With r2SCAN+rVV10, we obtain for the reaction CF3COOH → O2CCF3* + H* (opening one of the surface's Si-O bonds) on a-SiO₂ with a surface OH coverage of 4.1 per nm² (in-plane cell area 1.45 nm²) (remark: one patch of a glass that a learned potential made; the slab has a lower form) a Bader charge of the reacting Si atom at the transition state of 3.33 e and a Bader charge of the reacting H atom at the transition state of 0.67 e.